transition-state theory on rev-vdW-DF2//r2SCAN+rVV10 run on SiO2 (amorphous, 4.1 surface F per nm²), reaction F* + MoCl5 → Cl* + MoFCl4, surface cell area 1.45 nm², p = 10 Pa (remark: this method missed its lab check on sticking probabilities; one patch of a glass that a learned potential made; the slab has a lower form) finished: log10 of the net rate per site in s⁻¹, ignoring competing reactions (150 °C) = -8.8, log10 of the net rate per site in s⁻¹, ignoring competing reactions (250 °C) = -7.4, log10 of the net rate per site in s⁻¹, ignoring competing reactions (350 °C) = -6.4, log10 of the net rate per site in s⁻¹, ignoring competing reactions (450 °C) = -5.7
r²SCAN run on amorphous InGaZnO4 cooled from the melt at 270 K/ps, O atom (bonded to 1 In and 2 Ga; to 1 In, 1 Ga and 1 Zn without the defect; 2.31 Å from the defect) at an O vacancy holding one H (charge -1; as H on metal; the missing O was bonded to 2 In and 2 Ga; nearest metals Ga at 2.1 Å, In at 2.4 Å, Ga at 2.4 Å, In at 2.8 Å and In at 3.2 Å) (remark: not checked against measurements; a learned potential made the glass; it may ionize in a larger cell; metals trap two of the electrons, and in HSE06 such forms are almost never as stable as charge +1; includes a lasting rearrangement of the glass; without the cell's charged background, about 0.2 eV higher per unit of positive charge; with the core hole its sign may differ) finished: initial-state O 1s binding-energy shift (relative to its element's mean in the defect-free film) = -0.11 eV, initial-state O 1s binding-energy shift (relative to the same atom without the defect) = 0.23 eV